First-principles data

[r²SCAN] trigonal Nb4CN3 [P3m1, No. 156], (0001)-plane biaxial strain: -1.5%: density of states within about 0.2 eV of the Fermi level = 0.312 states/eV per atom, energy relative to the unstrained cell = 6.128 meV/atom, mean in-plane stress, positive in tension = -4.844 GPa
[GGA-PBE] tetragonal Ti2TaBa3O9 [P4/mmm, No. 123], -1% strain applied along the [110] axis: lattice constant a = 4.051 Å, lattice constant c = 12.34 Å, density = 6.830 g/cm³, mean distance to the nearest neighbour = 2.168 Å, shortest distance from Ba to its first shell of neighbours = 2.791 Å, longest distance from Ba to its first shell of neighbours = 2.993 Å
[HSE06@PBE] orthorhombic AlGa2B2N5 [Imm2, No. 44], (001)-plane biaxial strain: -3.6%: calculated band gap = 3.88 eV
[DFT-LDA] alpha-SnS [Pnma], -2.4% biaxial strain in the (100) plane: energy relative to the unstrained cell = 9.007 meV/atom, mean in-plane stress, positive in tension = -2.748 GPa
[GGA-PBEsol] orthorhombic Pb2SnS3 [Immm, No. 71], (001)-plane biaxial strain: +1.5% (remark: without LO-TO splitting): highest zone-center phonon frequency = 210 cm⁻¹
[PET-OMAD-S (machine-learned potential)] Mo2PtAg [Pmm2] (remark: without LO-TO splitting): highest zone-center phonon frequency = 238 cm⁻¹
[GGA-PBE] monoclinic Ti5ZrN6 [C2/m, No. 12]: density of states within about 0.4 eV of the Fermi level = 0.415 states/eV per atom
[r2SCAN+D3(BJ)] rhombohedral ordered GaTe0.5Se0.5 [R3m, No. 160], (0001)-plane biaxial strain: -3.6%: strain normal to the (0001) plane = 2.200 %